First-principles data

Heusler MnFe$_{2}$Al, uniaxial strain ε = +0.8% along [110] / DFT (PBEsol) (remark: not the ground state; doubtful) / DOS within ~0.2 eV of E$_{F}$: 0.452 states/eV per atom / spin polarization around the Fermi energy: 82.11 %